{"compound": "Mg32Pt17", "space_group": "P-4m2", "method": "r2SCAN", "atomic volume [Å^3/atom]": 18}